Calculated properties

## monoclinic HfO2 (P21/c), C on O's site next to Ti on Hf's site, charge +2, on the O site with 3 Hf at 2.04 to 2.14 Å, atom: C with 2 O at 1.48 to 1.50 Å, 1 Ti at 1.98 Å and 2 Hf at 2.40 to 2.76 Å, part of the defect
PBEsol ΔSCF on r2SCAN geometries results
remark: such values missed their lab check
C 1s binding energy minus that of interstitial carbon in charge state +4: -5.82 eV

## pristine molybdenum (110) substrate, C atom (bonded to 3 H and C; one of 8 alike) of intact adsorbed Hf(NEt2)4, coverage 0.65 × 10¹⁴ cm⁻²
r2SCAN ΔSCF on r2SCAN+rVV10 geometries results
remark: not checked against measurements
core-level C 1s binding-energy shift (relative to C bonded to 3 H and C in gaseous Hf(NEt2)4, after adding the adsorbate-free surface's work function): -0.34 eV
initial-state part of the C 1s shift (relative to C bonded to 3 H and C in gaseous Hf(NEt2)4, after adding the adsorbate-free surface's work function): 1.87 eV
final-state (screening) part of the C 1s shift (relative to C bonded to 3 H and C in gaseous Hf(NEt2)4, after adding the adsorbate-free surface's work function): -2.21 eV

## hydroxylated wurtzite ZnO(10-10) bearing terminal OH, bridging OH and H₂O at 3.0, 3.0 and 3.0 per nm² respectively, C atom (in C5H7O2; bonded to O and 2 C; one of 2 alike) of reacted acetylacetone (enol) (split into C5H7O2 (on Zn) and H (on O)), coverage 0.75 × 10¹⁴ cm⁻²
HSE06 ΔSCF on r2SCAN+rVV10 geometries results
remark: not checked against measurements; other products may be lower; less sure, as electrons probably drifted into a level that the hole pulls down
ΔBE of C 1s with respect to C bonded to O and 2 C in isolated acetylacetone (C-O 1.25 Å, C-C 1.43 to 1.50 Å): -1.14 eV

## bare cubic TaN(100), distorted, C atom (bonded to 3 H and Al) of intact adsorbed AlMe2(OiPr), coverage 0.65 per nm²
RPBE ΔSCF on r2SCAN+rVV10 geometries results
remark: not checked against measurements; the thin slab distorts; the surface is metastable, as it has a lower form; the slab is probably too thin, so it may be 0.4 eV off; the hole is probably overscreened in this small cell
C 1s CLS (reference: C bonded to 3 H and Al in gas-phase Al(CH3)2(OiPr), work function φ of the adsorbate-free surface added): -1.59 eV

## amorphous Al₂O₃ with 7.2 OH groups/nm², C atom (in a molecule with no bond to the surface; bonded to 2 F and 2 C; one of 4 alike) of intact adsorbed octafluorocyclobutane, coverage 0.90 × 10¹⁴ cm⁻²
r2SCAN ΔSCF on r2SCAN+rVV10 geometries results
remark: not checked against measurements; one small patch, and a learned potential made the glass; the surface is metastable, as it has a lower form; a bond of the surface opens
core-level C 1s binding-energy shift (relative to C bonded to 2 F and 2 C in gaseous C4F8): -0.90 eV
initial-state part of the C 1s shift (relative to C bonded to 2 F and 2 C in gaseous C4F8): -0.16 eV
final-state (screening) part of the C 1s shift (relative to C bonded to 2 F and 2 C in gaseous C4F8): -0.74 eV

## low-cristobalite SiO₂ (101) facet terminated by single silanols at 4.9/nm², C atom (in CHFeO2; bonded to H and 2 O) of the adsorbed product of the step O-Fe(C5H5)* + HCOOH → O-Fe(O2CH)* + CpH (earlier: FeCp2 binds at O-H and loses Cp as CpH), coverage 0.61 × 10¹⁴ cm⁻²
r2SCAN ΔSCF on r2SCAN+rVV10 geometries results
remark: not checked against measurements; the product may have lower forms; less sure, as electrons probably drifted into a level that the hole pulls down
C 1s binding energy shift vs. gaseous HCOOH (reference C bonded to H and 2 O): -1.54 eV
core-hole screening (final-state) term of the C 1s shift relative to C bonded to H and 2 O in gaseous HCOOH: -1.81 eV

## bare, unpassivated NiSi(010) (space group No. 62, Pnma setting, b shortest), C atom (bonded to O and Cr, and to Si and Ni of the surface) of intact adsorbed Cr(CO)6, coverage 0.89 × 10¹⁴ cm⁻²
PBEsol ΔSCF on r2SCAN+rVV10 geometries results
remark: not checked against measurements; the thin slab distorts; the surface is metastable, as it has a lower form; at best metastable, as a reacted form is lower
C 1s BE shift (adsorbate-free surface WF added, ref. C bound to O and Cr in Cr(CO)₆ gas): -4.19 eV

## bare AlN(10-10), C atom (in C12H10Co2O6; bonded to O and Co; one of 3 alike) of reacted dicobalt hexacarbonyl tert-butylacetylene (rearranged), coverage 0.59 per nm²
r2SCAN ΔSCF on r2SCAN+rVV10 geometries results
remark: not checked against measurements; other products may be lower; less sure, as electrons probably drifted into a level that the hole pulls down
core-level C 1s binding-energy shift (relative to C bonded to O and Co in gaseous CCTBA, a mean over 6 such atoms): -0.99 eV
final-state (screening) part of the C 1s shift (relative to C bonded to O and Co in gaseous CCTBA, a mean over 6 such atoms): -1.29 eV

## pristine iridium (111) substrate, C atom (bonded to 2 H, N and C; one of 4 alike) of intact adsorbed SiH2(NEt2)2, coverage 0.63 × 10¹⁴ cm⁻²
r2SCAN ΔSCF on r2SCAN+rVV10 geometries results
remark: not checked against measurements; at best metastable, as a reacted form is lower
core-level C 1s binding-energy shift (relative to C bonded to 2 H, N and C in gaseous SiH2(NEt2)2, after adding the adsorbate-free surface's work function): -0.68 eV
initial-state part of the C 1s shift (relative to C bonded to 2 H, N and C in gaseous SiH2(NEt2)2, after adding the adsorbate-free surface's work function): 1.59 eV
final-state (screening) part of the C 1s shift (relative to C bonded to 2 H, N and C in gaseous SiH2(NEt2)2, after adding the adsorbate-free surface's work function): -2.27 eV

## bare TiN(100), C atom (bonded to 2 H, C and Ru) of intact adsorbed RuCpEt(CO)2, coverage 0.86 per nm²
RPBE ΔSCF on r2SCAN+rVV10 geometries results
remark: not checked against measurements
core-level C 1s binding-energy shift (relative to C bonded to 2 H, C and Ru in gaseous RuCpEt(CO)2, after adding the adsorbate-free surface's work function): -2.22 eV

## bare RuAl (110) substrate, C atom (bonded to 2 H, N and C) of intact adsorbed EtNH2, coverage 1.00 × 10¹⁴ cm⁻²
RPBE ΔSCF on r2SCAN+rVV10 geometries results
remark: not checked against measurements
core-level C 1s binding-energy shift (relative to C bonded to 2 H, N and C in gaseous EtNH2, after adding the adsorbate-free surface's work function): -0.63 eV

## amorphous InGaZnO₄ with 6.9 OH groups/nm², C atom (in C12H33N4Zr; bonded to 3 H and C; one of 4 alike) of reacted Zr(NEtMe)4 (turned into C12H33N4Zr (with H from the slab, on Ga and O)), coverage 0.43 × 10¹⁴ cm⁻²
HSE06 ΔSCF on r2SCAN+rVV10 geometries results
remark: not checked against measurements; one small patch, and a learned potential made the glass; the surface is metastable, as it has a lower form; other products may be lower
C 1s BE shift relative to C bonded to 3 H and C in isolated gas-phase TEMAZ: -0.52 eV

## (2×2)-O/Ru(0001) (0.25 ML, hcp hollow), C atom (in C13H17HfO; bonded to 3 C and Hf; one of 2 alike) of reacted Hf(MeCp)2Me(OMe) (split into C13H17HfO (on O) and CH3 (on Ru)), coverage 0.57 × 10¹⁴ cm⁻²
r2SCAN ΔSCF on r2SCAN+rVV10 geometries results
remark: not checked against measurements; other products may be lower
core-level C 1s binding-energy shift (relative to C bonded to 3 C and Hf in gaseous Hf(MeCp)2Me(OMe), after adding the adsorbate-free surface's work function): -0.05 eV
initial-state part of the C 1s shift (relative to C bonded to 3 C and Hf in gaseous Hf(MeCp)2Me(OMe), after adding the adsorbate-free surface's work function): 1.49 eV
final-state (screening) part of the C 1s shift (relative to C bonded to 3 C and Hf in gaseous Hf(MeCp)2Me(OMe), after adding the adsorbate-free surface's work function): -1.54 eV

## hydroxylated anatase TiO₂(001) surface (4.7 terminal OH/nm²), C atom (in C6H16N, which has no bond to the surface; bonded to 2 H, N and C; one of 3 alike) of reacted NEt3 (turned into C6H16N (with H from the slab, with no bond to the surface)), coverage 0.78 × 10¹⁴ cm⁻²
r2SCAN ΔSCF on r2SCAN+rVV10 geometries results
remark: not checked against measurements; the real surface's full reconstruction is left out; other products may be lower
core-level C 1s binding-energy shift (relative to C bonded to 2 H, N and C in gaseous NEt3): 1.23 eV
initial-state part of the C 1s shift (relative to C bonded to 2 H, N and C in gaseous NEt3): 2.19 eV
final-state (screening) part of the C 1s shift (relative to C bonded to 2 H, N and C in gaseous NEt3): -0.96 eV

## 4H-silicon carbide, sulfur atom occupying a carbon lattice site adjacent to a silicon antisite on the carbon site (S_C–Si_C), 4H polytype, charge 0, on the C site with 4 Si at 1.88 to 1.90 Å and the C site with 4 Si at 1.89 Å, atom: C with 4 Si at 1.84 to 1.90 Å, 3.2 Å from the defect
HSE06 ΔSCF on r2SCAN geometries results
remark: such values missed their lab check
ΔEB(C 1s) relative to the same site in the perfect lattice: 0.33 eV
ΔEB(C 1s) relative to the perfect-crystal C site average: 0.30 eV

## p(2×2)-O/Pt(111) (0.25 ML, fcc hollow), C atom (in C8H10O2Ru; bonded to 2 H, C and Ru; one of 2 alike) of the adsorbed product of the step Ru(dmbd)(CO)3 → Ru(dmbd)(CO)2* + CO* (dmbd = 2,3-dimethylbutadiene), coverage 0.94 × 10¹⁴ cm⁻²
PBEsol ΔSCF on r2SCAN+rVV10 geometries results
remark: not checked against measurements; the program warned about the relaxation's electronic state; the product may have lower forms
core-level C 1s binding-energy shift (relative to C bonded to 2 H, C and Ru in gaseous Ru(dmbd)(CO)3, after adding the adsorbate-free surface's work function): -0.24 eV